first TS of W-O cleavage (WO$_{3}$ cluster model WO$_{2}$(OH)-OWO$_{2}$OH, etching species F⁻, aqueous), 3 further explicit waters, etchant at 1 mol/L, a path on which the metal first binds the new group; at this point: W-F forms and H transfer by B3LYP-D4/C-PCM -> length of the W–O bond to the leaving group 1.923 angstrom, magnitude of the imaginary vibrational frequency 150 cm-1, length of the partially formed W-F bond 2.314 angstrom, angle between the forming bond and the leaving-group bond 77 degrees
gaseous WOF4⁻, doublet, anion of: tetrafluorooxotungsten by ωB97X-D3(BJ) -> W–O distance 1.693 angstrom, W–F distance (center to ligand) 1.936 angstrom, smallest fluorine–tungsten–fluorine angle 84 degrees, max. bond angle F-W-F 143 degrees, smallest F–W–O valence angle 108 degrees, max. bond angle F-W-O 109 degrees
first intermediate in the aqueous cleavage of the W-O bond of WO2(OH)-OWO2OH (a cluster model of WO3) by F⁻, 3 further explicit waters, etchant at 1 mol/L, a path on which the metal first binds the new group; at this point: with the bond whole and a new group other than water on the metal by B3LYP-D4/C-PCM -> length of the W–O bond to the leaving group 1.928 angstrom, W–F bond distance (new bond) 1.942 angstrom, entering group–reaction centre–leaving group bond angle 166 degrees
second transition state (TS2) on the pathway in which HF$_{2}$⁻ attacks WO$_{2}$(OH)-OWO$_{2}$OH (a cluster representing WO$_{3}$) in water and breaks its W–O bond, 3 further explicit waters, etchant at 1 mol/L, a path on which the metal first binds the new group; at this point: W-F forms and H transfer by B3LYP-D4/C-PCM -> length of the W–O bond to the leaving group 1.905 angstrom, magnitude of the imaginary vibrational frequency 68 cm-1, length of the partially formed W-F bond 3.306 angstrom, angle between the forming bond and the leaving-group bond 92 degrees
gaseous WO2Br⁺, singlet, cation of: bromodioxotungsten by ωB97X-D3(BJ) -> W–O distance (center to ligand) 1.666 angstrom, W–Br distance 2.330 angstrom, angle Br-W-O 107 degrees, O–W–O angle 105 degrees
gaseous WOI⁻, triplet, anion of: iodooxotungsten by ωB97X-D3(BJ) (remark: a ground state's spin is unsure) -> W–O distance 1.710 angstrom, W–I distance 2.725 angstrom, angle I-W-O 151 degrees
gaseous WOF4, name: tetrafluorooxotungsten by ωB97X-D3(BJ) -> W–O distance 1.665 angstrom, W–F distance (center to ligand) 1.851 angstrom, smallest fluorine–tungsten–fluorine angle 86 degrees, max. bond angle F-W-F 150 degrees, angle F-W-O 105 degrees
the second transition state in the aqueous cleavage of the W-O bond of WO2(OH)-OWO2OH (a cluster model of WO3) by HF2⁻ with NH4⁺, 3 further explicit waters, etchant at 1 mol/L, its parts already together, a path on which the metal first binds the new group; at this point: W-F forms and H transfer by B3LYP-D4/C-PCM -> length of the W–O bond to the leaving group 1.910 angstrom, magnitude of the imaginary vibrational frequency 100 cm-1, length of the partially formed W-F bond 3.337 angstrom, angle between the forming bond and the leaving-group bond 87 degrees
gas-phase reaction WCl5 + SiF(OH)(OSiH3)2 → W(OSiF(OSiH3)2)Cl4 + HCl, second reactant: a molecular model of a silanol beside a fluoride; surface modeled: silica by ωB97X-D3(BJ) -> r_W–O (new bond in product 1) 1.80 angstrom, MBO of the newly formed W–O bond in product 1 1.24, Hirshfeld charge q(W) in the first product 0.61 e, H-Cl distance (new bond, second product) 1.28 angstrom, MBO of the newly formed H–Cl bond in product 2 0.99
first intermediate in the aqueous cleavage of the W-O bond of WO2(OH)-OWO2OH (a cluster model of WO3) by H2O2 (keeping its O-O bond), 3 further explicit waters, etchant at 1 mol/L, a path on which the metal first binds the new group; at this point: with the bond whole and a new group other than water on the metal by B3LYP-D4/C-PCM -> length of the W–O bond to the leaving group 1.973 angstrom
gaseous WO(NMe2)2⁺, doublet, cation of: bis(dimethylamido)oxotungsten by ωB97X-D3(BJ) -> W–O distance 1.675 angstrom, W–N distance (center to ligand) 1.893 angstrom, N–W–N angle 129 degrees, angle N-W-O 115 degrees
gaseous WO2I2⁺, doublet, cation of: diiododioxotungsten by ωB97X-D3(BJ) -> W–O distance (center to ligand) 1.678 angstrom, W–I distance (center to ligand) 2.606 angstrom, I–W–I angle 84 degrees, angle I-W-O 116 degrees, O–W–O angle 109 degrees
gaseous WO2I2 by PBE0-D3(BJ) -> d(W-O), centre to ligand 1.687 angstrom, d(W-I), centre to ligand 2.601 angstrom, q(W) of the central atom, IAO 1.46 e, QTAIM atomic charge q(W) at the central atom 2.39 e